Calculated properties

ordered Hf₂ZrAl₀.₇₅Ga₀.₂₅ (No. 42) was studied in r²SCAN, where its average distance from Ga to its 12 nearest neighbors equals 3.078 Å.
ordered Hf₂ZrAl₀.₂₅Ga₀.₇₅ (No. 42) was studied in r²SCAN, where its average distance from Ga to its 12 nearest neighbors equals 3.072 Å.